DFT results

HgCa4Se5 (R3m)
functional: r2SCAN+rVV10
bulk modulus B: 38 GPa

BiSb15Br48(110) (Cm)
functional: r2SCAN+rVV10
surface energy γ: 0.17 J/m^2